Computed values

Within r2SCAN, Sn substituting for Al at the Σ5 (310)[001] symmetric tilt grain boundary in IrAl with the CsCl structure (most stable site, one solute atom per 0.85 nm²) is found to have a smallest Sn-Ir spacing around the Sn solute of 2.76 Å, a smallest Sn-Al spacing around the Sn solute of 3.05 Å, a Q_Bader(Sn solute) of 0.89 e and a Voronoi cell volume of the Sn solute of 16.8 Å³.